MoReSe3Te (space group P3m1), at 6 GPa by DFT (r2SCAN) → average DOS within approximately ±0.2 eV of the Fermi level 0.407 states/eV per atom, spin polarization near EF 60.47 %, max. atomic spin moment ms 0.886 μ_B
MoNiCu (space group P3m1, no. 156) by DFT (r2SCAN) → average DOS within approximately ±0.2 eV of the Fermi level 1.097 states/eV per atom, average Fermi velocity 3.852 10⁵ m/s
Al5Co2MnNi2 (space group P4/mmm, no. 123) by DFT-PBEsol → average DOS within approximately ±0.2 eV of the Fermi level 0.499 states/eV per atom, spin polarization near EF -17.92 %, max. atomic spin moment ms 1.989 μ_B
BiAlPAs (space group P3m1, no. 156), lattice parameters set to InAlPAs values by PBE+D3 → average DOS within approximately ±0.2 eV of the Fermi level 0.283 states/eV per atom, average Fermi velocity 5.064 10⁵ m/s